Calculated properties

Formula; Case; Functional; Remark; Result
fluorinated (1̄11) surface of monoclinic HfO₂, carrying 18.3 F per nm², after 4.6 exchanges per nm², each of an O for 2 F; one impact of a neutral 25 eV Ar atom, normal incidence, impact parameters 0.85 Å to F (2.1 Å deep) and 1.61 Å to Hf (2.9 Å deep), slab at 0 K, depth measured from the topmost host atom, positive inward; r2SCAN molecular dynamics; one trajectory, not a mean; "projectile–nearest-atom separation at 1.2 fs 3.56 angstrom; projectile–nearest-atom separation at 7.1 fs 3.39 angstrom; projectile–nearest-atom separation at 13 fs 3.05 angstrom; projectile–nearest-atom separation at 18.9 fs 2.63 angstrom; projectile–nearest-atom separation at 24.8 fs 2.23 angstrom; projectile–nearest-atom separation at 30.9 fs 1.76 angstrom"
threefold-coordinated Ga atom with one dangling bond and three As neighbours, near the interface between Al₂O₃ and In₀.₅Ga₀.₅As(110); 1.2 Å into the In0.5Ga0.5As from interface 1, the upper (110) face of In0.5Ga0.5As against Al2O3, total charge +1, reaction: Ga-H + H on an anion → bare Ga + H2; HSE06 + transition-state theory with a kT/h prefactor; "one path at one site in one model; an end point may not be fully relaxed; not checked against measurements"; "log₁₀ of the forward reaction rate (s⁻¹) including zero-point energy at 125 °C -2.2; log₁₀ of the forward reaction rate (s⁻¹) including zero-point energy at 400 °C 4.2"